First-principles data

Calculations on Na adatom on freestanding h-BN monolayer with a B vacancy, biaxially stretched by 6% (adsorption configuration, supercell of 71 atoms excluding the adatom) with r²SCAN+rVV10 yield a highest occupied level relative to vacuum on the atom side of -5.50 eV and a bottom empty electronic level, measured from the vacuum level on the side where the atom sits of -4.31 eV.

With r²SCAN+rVV10, we obtain for the etch step *WBr3 + *Br → WBr4(g) (the W is an adatom, and takes Br from the terrace) on Br-covered W(110) (3.5 Br atoms per nm² on the terrace) (periodic surface cell, 1.13 nm² in area) (remark: the initial surface has a lower form; the saddle covers only part of the step; the saddle may be that of another motion) a ΔZPE‡ of 0.00 eV.

Calculations on cyclo[CH2CH2CH2CHCH]* → cyclo[CH2CH2CHCHCH]* + H* on Ir(111) with optB88-vdW//rev-vdW-DF2 (remark: not checked against measurements) yield a reaction energy with each species adsorbed separately of -0.17 eV.

Calculations on the gas-phase reaction Si(CH3)3(N(CH3)2) + Si(NH2)(OSiH3)3 → Si(CH3)3(NH2) + Si(OSiH3)3(N(CH3)2) (second reactant: a molecular model of an amino group on oxide; surface modeled: silicon oxynitride) with ωB97X-D3(BJ) yield a r(Si–N) of the reacting bond in the first reactant of 1.74 angstrom, a Mayer bond order in reactant 1 of the Si–N bond involved in the reaction of 1.07, a Si Hirshfeld charge (first reactant) of 0.41 e, a separation between the Si and N atoms of the second reactant's reacting bond of 1.70 angstrom, a Mayer bond order of the second reactant's reacting silicon–nitrogen bond of 1.31 and a Hirshfeld stockholder charge on the Si atom where the second reactant reacts of 0.58 e.

With ωB97M-V//ωB97X-D3(BJ), we obtain for O loss from ZrOBr⁺ to give ZrBr⁺ in the gas phase (remark: not checked against measurements) a fragmentation energy at 0 K of 7.17 eV.

Calculations on MoOBr2(a) → MoBr2(a) + O(a) on the Si-terminated (112) face of the tetragonal polymorph of MoSi2 with r²SCAN+rVV10//rev-vdW-DF2 (remark: this method puts whole depositions too far uphill) yield a reaction energy with each species adsorbed separately of -0.61 eV.

With optB88-vdW//rev-vdW-DF2, we obtain for the reaction Ir(CH2CHCH2)2* + H* → Ir(CH2CHCH2)* + CH3CHCH2* on Si-terminated IrSi(011) (axes b < a < c) (remark: the same calculation in rev-vdW-DF2 missed its lab check; the saddle is only one stage's, and another may be higher; DFT didn't follow the whole path) a reaction barrier referenced to the separately adsorbed reactants of 1.06 eV.

With HSE06 (relaxed in HSE06), we obtain for substitutional N on the O site in amorphous In-Zn-O (In:Zn = 2:1) (at the oxygen position bound to indium at 2.11, 2.14 and 2.16 Å and to zinc at 2.39 Å before defect formation) (remark: a learned potential made the glass; not checked against measurements, and a related check on crystals missed; one site in one model) an effective electron correlation energy (U) of 0.31 eV.